Task: estimate the HSE06-D3//r2SCAN+rVV10 result for AlCl3* on diamond(100)-2×1 with singly H-terminated dimer atoms (adsorbed as the whole molecule, 0.99 per square nanometre) (remark: not checked against measurements).
Answer: adsorption energy E_ads, with ½ E(Al2Cl6) as the adsorbate reference 0.18 eV

Q: What does rev-vdW-DF2 on r2SCAN+rVV10 geometries give for one NO molecule on free-standing monolayer h-BN with a four-atom hole (one N and its three neighbours) whose 6 rim atoms are replaced by O (remark: r2SCAN+rVV10 missed its lab check on the few such cases measured)?
A: The adsorption energy (in its physisorption well on the way in, negative if bound) is -0.174 eV and the adsorption energy (in its physisorption well on the way out, negative if bound) is -0.087 eV.

Task: estimate the ωB97M-V//r2SCAN+rVV10 result for AlMe3/Ge(100)-(2×1):H with one H on each dimer atom (adsorbed as the whole molecule, 0.78 per square nanometre) (remark: not checked against measurements).
Answer: E(adsorbate/surface) − E(surface) − ½E(Al2Me6) -0.14 eV

Task: estimate the r2SCAN+rVV10 result for the reaction GaCH3(g) → GaCH3* (adsorption of a growth species) on clean (11-20) surface of GaN (cell cross-section 1.14 nm² parallel to the surface) (remark: not checked against measurements).
Answer: energy change on adsorption ΔE -2.41 eV